DFT results

Crystal  Space group  Case  Theory  Remark  Smallest-magnitude principal value of the ¹⁸¹Ta hyperfine coupling tensor [MHz]  ¹⁸¹Ta principal hyperfine constant of second-largest magnitude [MHz]  Principal ¹⁸¹Ta hyperfine coupling constant (largest in magnitude) [MHz]
ordered Hf0.5Zr0.5O2  No. 7  vacancy–Ta defect pair (V_O–Ta_Hf), polar orthorhombic phase, Hf and Zr in alternate (001) planes, charge 0, spin 1/2, on the O site with 2 Hf and 2 Zr at a mean 2.19 Å, about C1 symmetry, nucleus: Ta with 6 O at 2.03 to 2.18 Å, part of the defect and with the most spin  HSE06  transition-metal guests' couplings missed their lab check; much of the isotropic part may be the PAW potential's error; the PAW potential made test molecules' isotropic parts too large; the orbital term is left out, and may be large; the isotropic part lacks core polarization; in a test radical the isotropic part was over 25% off the all-electron value  -169  -237  -381
baddeleyite (zirconia)  -  Ta–Cl defect pair (Ta_Zr–Cl_O), charge -1, spin 1/2, on the O site with 3 Zr at a mean 2.09 Å, about C1 symmetry, nucleus: Ta with 6 O at 2.09 to 2.32 Å and 1 Cl at 2.39 Å, part of the defect and with the most spin  HSE06  transition-metal guests' couplings missed their lab check; this charge is never the stable one; much of the isotropic part may be the PAW potential's error; the PAW potential made test molecules' isotropic parts too large; the orbital term is left out, and may be large; the isotropic part lacks core polarization; in a test radical the isotropic part was over 25% off the all-electron value  -390  -440  -571